First-principles data

formula	space group	system	method	result
monoclinic MnYBaS₄	P2₁/m, #11	-	r²SCAN+rVV10	density of states N(E) averaged over approximately E_F ± 0.4 eV 0.233 states/eV per atom; near-E_F spin polarization 99.63 %; maximum local spin moment 3.409 μ_B
Pd3Au3Ag3In4Sn2	R3	-	HISS	density of states N(E) averaged over approximately E_F ± 0.4 eV 0.257 states/eV per atom
orthorhombic Ni₃TiSi₄	Pmc2₁, #26	Sb_Si center (site 3 of 4), Sb doping level: 12.5%	DFT (PBEsol)	density of states N(E) averaged over approximately E_F ± 0.4 eV 0.434 states/eV per atom
C15 Ir₂Gd	-	Zr_Gd center, 1/8 substitution	r2SCAN meta-GGA	density of states N(E) averaged over approximately E_F ± 0.4 eV 0.702 states/eV per atom; near-E_F spin polarization 8.47 %; total magnetic moment per cell 49.48 μ_B; maximum local spin moment 6.843 μ_B
trigonal SnRu₃Sc₂	P3̄m1, #164	Ir_Ru center (next to 6 Sc and 2 Sn), 1/18 substitution	r2SCAN meta-GGA	density of states N(E) averaged over approximately E_F ± 0.4 eV 0.664 states/eV per atom
tetragonal Al₃Ru₂	I4/mmm, #139	As_Al center (next to 6 Al and 8 Ru), As doping level: 6.67%	SCAN+rVV10	density of states N(E) averaged over approximately E_F ± 0.4 eV 0.217 states/eV per atom
rhombohedral ZnPd₄Ti₂Mg	R3̄m, #166	V_Ti⁰ center, 32 atoms per supercell	HISS	density of states N(E) averaged over approximately E_F ± 0.4 eV 0.574 states/eV per atom
orthorhombic AuPt₅Ca₆	Immm, #71	Oᵢ⁰ center, 24 atoms per supercell	DFT-LDA	density of states N(E) averaged over approximately E_F ± 0.4 eV 0.252 states/eV per atom
orthorhombic Ni₃La₄Sb₈	Fmm2, #42	Pb_Sb center (site 3 of 3), 1/16 substitution	HSEsol	density of states N(E) averaged over approximately E_F ± 0.4 eV 0.374 states/eV per atom
Sc2HfGa5	I4mm	neutral Ga-on-Hf antisite, 64-atom cell	r2SCAN meta-GGA	density of states N(E) averaged over approximately E_F ± 0.4 eV 0.432 states/eV per atom
BaMg6Ag3Au	P-6m2	-	DFT (PBEsol)	density of states N(E) averaged over approximately E_F ± 0.4 eV 0.529 states/eV per atom; ΔE_mix vs. P6̄m2 BaMg₆Ag₄ and P6̄m2 BaMg₆Au₄ -14.67 meV/atom
LaScCu4	Cmmm	-	N12	density of states N(E) averaged over approximately E_F ± 0.4 eV 0.779 states/eV per atom